{"compound": "Rh2CdIn", "space_group": "Fm-3m", "method": "r²SCAN", "real part of the relative permittivity at 633 nm": -3.7, "imaginary part of the dielectric function at 633 nm": 20}
{"compound": "Rb3GeF7", "space_group": "P4/mbm", "method": "r²SCAN", "electron mass m* in the basal (ab) plane [mₑ]": 0.60, "electron effective mass along c [mₑ]": 0.61}
{"compound": "CaLaMg", "space_group": "I4mm", "method": "r²SCAN", "reflectance dip wavelength [nm]": 480, "reflectivity at the dip [%]": 53}
{"compound": "BaPt(SO4)2", "space_group": "C2/m", "method": "HSE", "calculated energy gap [eV]": 3.80}
{"compound": "Pb2SnF8", "space_group": "C2/m", "method": "r²SCAN", "lead 6s occupation number per atom": 1.9, "mean energy of the filled lead 6s states measured from the valence band edge [eV]": -4.03, "lead 6p occupation number per atom": 0.6, "mean energy of the filled lead 6p states measured from the valence band edge [eV]": -3.18, "tin 5s occupation number per atom": 0.5, "mean energy of the filled tin 5s states measured from the valence band edge [eV]": -6.87}
{"compound": "bismuth telluroiodide", "space_group": "P63mc", "method": "r2SCAN+rVV10", "⟨V_Bader⟩(Bi) [Å³]": 26.6, "⟨V_Bader⟩(Te) [Å³]": 43.0, "⟨V_Bader⟩(I) [Å³]": 45.8}
{"compound": "K4AgCl6", "space_group": "P4/mnc", "method": "r2SCAN+rVV10", "net magnetic moment μ [μB/atom]": 0.00}
{"compound": "LaPd2Au", "space_group": "P4/mmm", "method": "r²SCAN", "5d-projected local density of states at the Fermi level per eV per lanthanum atom": 0.20, "4f-projected local density of states at the Fermi level per eV per lanthanum atom": 0.034, "4d-projected local density of states at the Fermi level per eV per palladium atom": 0.10, "5d-projected local density of states at the Fermi level per eV per gold atom": 0.039}
{"compound": "Pb2HgO2Br2", "space_group": "C2/m", "method": "r2SCAN+SOC", "spin splitting ΔE_VB [meV]": 0.00, "valence-band linear Rashba/Dresselhaus spin-splitting coefficient [eV Å]": 0.00, "SOC-induced conduction-band spin splitting [meV]": 0.00, "k-linear conduction-band spin-splitting coefficient [eV Å]": 0.00}
{"compound": "Sc2Ni7", "space_group": "P63/mmc", "method": "r²SCAN", "second-order elastic constant C11 [GPa]": 276, "second-order elastic constant C12 [GPa]": 128, "second-order elastic constant C13 [GPa]": 103, "second-order elastic constant C33 [GPa]": 311, "second-order elastic constant C44 [GPa]": 67.4}
{"compound": "Ba3PtSn3", "space_group": "C2/m", "method": "r²SCAN", "unscreened plasma frequency [eV]": 2.41, "RMS Fermi velocity [×10⁵ m/s]": 3.91, "ρ·λ [×10⁻¹⁶ Ω m²]": 36.0, "lowest Drude plasma frequency [eV]": 1.35, "maximum plasma frequency [eV]": 2.87, "resistivity × MFP along the best axis [×10⁻¹⁶ Ω m²]": 24.4}
{"compound": "Sc4Hf3NbN8", "space_group": "R-3m", "method": "r²SCAN", "CIELAB lightness L*": 84, "redness (a*)": -3, "b*": 69, "CIELAB chroma C*": 69}
{"compound": "Ti3CoIr2", "space_group": "P4/mmm", "method": "r²SCAN", "calculated band gap including spin-orbit coupling [eV]": 0.00}
{"compound": "TiV6Fe2", "space_group": "C2/m", "method": "r²SCAN", "average partial charge on titanium by Bader partitioning [e]": 1.08, "average partial charge on vanadium by Bader partitioning [e]": 0.23, "average partial charge on iron by Bader partitioning [e]": -1.24}
{"compound": "SrIr2In2", "space_group": "P21/m", "method": "r²SCAN", "unscreened Drude ħω_p [eV]": 3.46, "minimum Drude plasma frequency over polarization directions [eV]": 2.48, "lowest volume plasmon energy E_p [eV]": 12.13, "Q_LSP (−ε′/ε″) at 633 nm": 0.37, "absorptance averaged over the solar spectrum in the opaque limit [%]": 40, "luminous transmittance of a 10 nm thick film [%]": 26}
{"compound": "NbCuGe2", "space_group": "P4/nmm", "method": "r²SCAN", "ρλ along the worst axis [×10⁻¹⁶ Ω m²]": 54.7}